Simulation summary

Calculations on an Ag-for-Ni substitution (next to 3 Al and 9 Ni) in rhombohedral AlCuNi2 (R-3m) (dopant: Ag, 6.25%) with DFT-r2SCAN yield a density of states within about 0.4 eV of the Fermi energy of 0.763 states/eV per atom, a near-EF spin polarization of -41.24 %, a total magnetization of the cell of 5.254 Bohr magnetons and a largest atomic spin magnetic moment of 0.638 Bohr magnetons. Calculations on a neutral missing Se atom (next to 3 In and 1 Sn) in rhombohedral In4SnMgSe8 (R3m) (28-site supercell) with DFT-HSE06 (remark: doubtful: the average over energy may be far from the value at the Fermi level itself, and can even change the other way) yield a density of states within about 0.4 eV of the Fermi energy of 0.051 states/eV per atom. With r2SCAN+D3(BJ), we obtain for trigonal Sn4Nb2S6Se5Cl (P3m1) (distant dopant pair) (remark: doubtful: the average over energy may be far from the value at the Fermi level itself, and can even change the other way) a density of states within about 0.4 eV of the Fermi energy of 0.151 states/eV per atom. Calculations on tetragonal Mn8CrVTi6 (I4/mmm) with DFT-r2SCAN (remark: doubtful: the average over energy may be far from the value at the Fermi level itself, and can even change the other way) yield a density of states within about 0.4 eV of the Fermi energy of 0.910 states/eV per atom. Calculations on a Li-for-Cu substitution in L12 Cu3Pd (Pm-3m) (1 out of 24) with DFT-PBEsol yield a density of states within about 0.4 eV of the Fermi energy of 0.389 states/eV per atom. With DFT-r2SCAN, we obtain for a neutral missing Zr atom (site 4 of 4) in rhombohedral NbZr4CN4 (R3m) (30-site supercell) a density of states within about 0.4 eV of the Fermi energy of 0.255 states/eV per atom. Calculations on triclinic Ga5Co4Ca2Ge (P1) (distant dopant pair) with DFT-r2SCAN yield a density of states within about 0.4 eV of the Fermi energy of 0.596 states/eV per atom and an energy of the pair relative to the two isolated defects of -0.158 eV. With DFT-r2SCAN, we obtain for neutral interstitial La in tetragonal NiLaGe (P4/nmm) (24-site supercell) a density of states within about 0.4 eV of the Fermi energy of 0.691 states/eV per atom. Calculations on tetragonal ReHf14Te10 (I4/m) with DFT-HSE06 yield a density of states within about 0.4 eV of the Fermi energy of 0.315 states/eV per atom. With r2SCAN+D3(BJ), we obtain for a neutral missing N atom (site 3 of 3) in trigonal VNb4C2N3 (P3m1) (40-site supercell) a density of states within about 0.4 eV of the Fermi energy of 0.443 states/eV per atom. Calculations on a Se-for-S substitution in tetragonal TiCu2AgS4 (I-42m) (1 out of 16) with r2SCAN+rVV10+SOC yield a density of states within about 0.4 eV of the Fermi energy of 0.645 states/eV per atom. Calculations on an Ag-for-Au substitution in hexagonal Ga2ZnAu2 (P6_3/mmc) (1 out of 12) with DFT-PBEsol yield a density of states within about 0.4 eV of the Fermi energy of 0.356 states/eV per atom. Calculations on a neutral Ca-on-Pt antisite defect in tetragonal Pt4CaP2 (P4_2/mnm) (28-site supercell) with DFT (LDA) yield a density of states within about 0.4 eV of the Fermi energy of 0.426 states/eV per atom. Calculations on an In-for-Zn substitution in tetragonal ZnRh3La2P4 (P-4m2) (1 out of 4) with TM yield a density of states within about 0.4 eV of the Fermi energy of 0.362 states/eV per atom. With r2SCAN+rVV10, we obtain for a neutral Zr-on-Ni antisite in ZrNiSi (Pnma) (24-atom cell) a density of states within about 0.4 eV of the Fermi energy of 0.527 states/eV per atom. Calculations on a Sn-for-As substitution in tetragonal Fe2SrPAs (I4mm) (1 out of 5) with DFT (LDA) yield a density of states within about 0.4 eV of the Fermi energy of 0.722 states/eV per atom. Calculations on a neutral C vacancy in TaNbCN (P63mc) (32-atom cell) with DFT-HSE06 yield a density of states within about 0.4 eV of the Fermi energy of 0.259 states/eV per atom. With r2SCAN-L, we obtain for a Sn-for-Sb substitution in tetragonal PtSr2NSb (P4/mmm) (1 out of 6) a density of states within about 0.4 eV of the Fermi energy of 0.317 states/eV per atom. With DFT-PBEsol, we obtain for a neutral missing In atom (site 2 of 4) in orthorhombic In7As5Sb2 (Immm) (28-site supercell) a density of states within about 0.4 eV of the Fermi energy of 0.562 states/eV per atom. With DFT-r2SCAN, we obtain for monoclinic In3AuSr2 (Cm) a density of states within about 0.4 eV of the Fermi energy of 0.436 states/eV per atom. Experiment gives Pd3Co (phase not stated) an ordered moment of 1.92 μB (for Co, neutron diffraction). With DFT-HSE06, we obtain for tetragonal Pd3Co (P4/mmm) a density of states within about 0.4 eV of the Fermi energy of 0.322 states/eV per atom, a near-EF spin polarization of -25.40 % and a largest atomic spin magnetic moment of 2.442 Bohr magnetons. Calculations on monoclinic NiIr5 (Pm) with DFT-PBEsol yield a density of states within about 0.4 eV of the Fermi energy of 1.339 states/eV per atom. Calculations on Co substituting for Zn (6-fold site) in Ti3Zn3N (Fd-3m) (1 in 12) with r2SCAN+rVV10 yield a density of states within about 0.4 eV of the Fermi energy of 0.685 states/eV per atom. With DFT-HSE06, we obtain for Mn substituting for Cr in PdCr2Te4 (I41/amd) (1 in 8) a density of states within about 0.4 eV of the Fermi energy of 0.384 states/eV per atom, a near-EF spin polarization of -16.14 %, a total magnetization of the cell of 22.91 Bohr magnetons and a largest atomic spin magnetic moment of 4.201 Bohr magnetons. Calculations on an In-for-Cu substitution in L12 Cu3Au (dopant: In, 4.17%) with DFT-r2SCAN yield a density of states within about 0.4 eV of the Fermi energy of 0.294 states/eV per atom. Calculations on a neutral missing In atom in orthorhombic In2ZnSc (Cmcm) (32-site supercell) with r2SCAN+SOC yield a density of states within about 0.4 eV of the Fermi energy of 0.458 states/eV per atom. Calculations on a Na-for-Sr substitution in orthorhombic InPd4Sr2As3 (C222) (1 out of 6) with DFT-r2SCAN yield a density of states within about 0.4 eV of the Fermi energy of 0.505 states/eV per atom. With HSE12, we obtain for an Ir-for-Rh substitution in tetragonal NiRh2Sc (P4/mmm) (1 out of 16) a density of states within about 0.4 eV of the Fermi energy of 0.603 states/eV per atom. Calculations on a Ti-for-Hf substitution in tetragonal Al5IrHf (P4/mmm) (1 out of 4) with DFT (LDA) yield a density of states within about 0.4 eV of the Fermi energy of 0.371 states/eV per atom. With DFT-r2SCAN, we obtain for neutral interstitial Ca in tetragonal Zn2Ag5Ca2 (P4/mmm) (36-site supercell) a density of states within about 0.4 eV of the Fermi energy of 0.377 states/eV per atom. Calculations on a neutral Si-on-Zn antisite defect in tetragonal Al2ZnLaSi (I4mm) (25-site supercell) with M06-SX yield a density of states within about 0.4 eV of the Fermi energy of 0.287 states/eV per atom. With DFT-PBEsol, we obtain for a neutral missing Ni atom (site 1 of 4) in tetragonal Zn2Ni9Fe (P4/mmm) (48-site supercell) a density of states within about 0.4 eV of the Fermi energy of 1.067 states/eV per atom, a near-EF spin polarization of -33.47 %, a total magnetization of the cell of 24.48 Bohr magnetons and a largest atomic spin magnetic moment of 2.710 Bohr magnetons.